Simulation summary

Formula; Symmetry; Case; Functional; Result
I-Cu2WS4; I-42m; sheet, 4 layers; PET-OMAD-S+D3(BJ) (machine-learned potential); cleavage energy E_cl 0.6 J m⁻²
1T-TaS₂; P3̄m1, trigonal; two-dimensional crystal, 1 ML; optB88-vdW; near-Fermi-level density of states (DOS, window half-width ≈ 0.2 eV) 0.515 states/eV per atom